DFT results

Within r²SCAN, Zr3NbZn4 in P4/mmm is found to have a number of 4d electrons per zirconium atom in filled states of 3.5, a zirconium 4d band centre (filled states only, Fermi level at zero) of -1.78 eV, a number of 4d electrons per niobium atom in filled states of 4.8, a niobium 4d band centre (filled states only, Fermi level at zero) of -1.92 eV, a number of 3d electrons per zinc atom in filled states of 9.9 and a zinc 3d band centre (filled states only, Fermi level at zero) of -7.34 eV.
Within r²SCAN, Mg2VNi9 in P4/mmm is found to have a nearest-neighbour Ni–Ni distance of 2.45 angstrom, a shortest V–Ni bond length of 2.45 angstrom and a shortest Mg–Ni bond length of 2.52 angstrom.